- thermal atomic layer deposition of Mo on Mo(110) using Mo(CH2CHCHCH2)3 and 1,3-cyclohexadiene, doses: 10 Pa for 2 s then 100 Pa for 10 s, with 5 s purges, chd: 1,3-cyclohexadiene: a mean-field microkinetic model on rev-vdW-DF2 (worse than guessing on published processes) (remark: this model missed its lab check; the precursor already loosens a ligand as it lands; the model has no sink for the precursor's carbon, so any that stays limits growth; no growth of Mo, with solid MoC favoured; that may be false, as this functional puts deposition too far uphill) net Mo GPC at 200 °C 0.00 atoms/nm²